First-principles data

Compound & Theory & Remark & Result \\
\hline
largely disordered Y3Ru on amorphous ZrO2 with 2 O/nm² between them & DFT (r2SCAN) & a learned potential made the glass & vacuum WF of the gate electrode with the dielectric removed 3.069 eV; unrelaxed W_sep 4.583 J m⁻² \\
crystalline VN on amorphous Al2O3 & DFT (r2SCAN) & a learned potential made the glass & vacuum WF of the gate electrode with the dielectric removed 3.451 eV; unrelaxed W_sep 1.320 J m⁻² \\
crystalline titanium carbide in contact with amorphous hafnium oxide, interfacial oxygen 7 nm⁻² & DFT (r2SCAN) & a learned potential made the glass & vacuum WF of the gate electrode with the dielectric removed 5.330 eV \\
MgRu on amorphous HfO2 & DFT (r2SCAN) & a learned potential made the glass & vacuum WF of the gate electrode with the dielectric removed 3.333 eV; unrelaxed W_sep 2.246 J m⁻² \\
crystalline niobium in contact with amorphous alumina, interfacial oxygen 2 nm⁻² & DFT (r2SCAN) & a learned potential made the glass & vacuum WF of the gate electrode with the dielectric removed 4.538 eV; unrelaxed W_sep 2.394 J m⁻² \\
Hf3W in contact with amorphous hafnium oxide & DFT (r2SCAN) & a learned potential made the glass & vacuum WF of the gate electrode with the dielectric removed 3.527 eV; unrelaxed W_sep 3.468 J m⁻² \\
BiSi in contact with amorphous zirconia & DFT (r2SCAN) & a learned potential made the glass & vacuum WF of the gate electrode with the dielectric removed 4.164 eV; unrelaxed W_sep 0.451 J m⁻² \\
crystalline NbTiN2 in contact with amorphous hafnium oxide, interfacial oxygen 4.5 nm⁻² & DFT (r2SCAN) & a learned potential made the glass & vacuum WF of the gate electrode with the dielectric removed 6.035 eV \\
WZn in contact with amorphous alumina & DFT (r2SCAN) & a learned potential made the glass & vacuum WF of the gate electrode with the dielectric removed 4.055 eV; unrelaxed W_sep 1.129 J m⁻² \\
crystalline Nb3WC4 on amorphous ZrO2 with 7 O/nm² between them & DFT (r2SCAN) & a learned potential made the glass & vacuum WF of the gate electrode with the dielectric removed 5.542 eV \\
largely disordered AlMg in contact with amorphous hafnium oxide, interfacial oxygen 4.5 nm⁻² & DFT (r2SCAN) & a learned potential made the glass & vacuum WF of the gate electrode with the dielectric removed 3.936 eV \\
crystalline Zr3Ag in contact with amorphous alumina & DFT (r2SCAN) & a learned potential made the glass & vacuum WF of the gate electrode with the dielectric removed 3.587 eV; unrelaxed W_sep 3.069 J m⁻² \\
crystalline CuTa on amorphous Al2O3 with 2 O/nm² between them & DFT (r2SCAN) & a learned potential made the glass & vacuum WF of the gate electrode with the dielectric removed 4.567 eV; unrelaxed W_sep 3.335 J m⁻² \\
crystalline Hf3TiN4 in contact with amorphous alumina, interfacial oxygen 4.5 nm⁻² & DFT (r2SCAN) & a learned potential made the glass & vacuum WF of the gate electrode with the dielectric removed 5.270 eV \\
IrZr on amorphous HfO2 & DFT (r2SCAN) & a learned potential made the glass & vacuum WF of the gate electrode with the dielectric removed 3.438 eV; unrelaxed W_sep 3.430 J m⁻² \\
crystalline Ni3Ag on amorphous Al2O3 & DFT (r2SCAN) & a learned potential made the glass & vacuum WF of the gate electrode with the dielectric removed 4.599 eV; unrelaxed W_sep 0.945 J m⁻² \\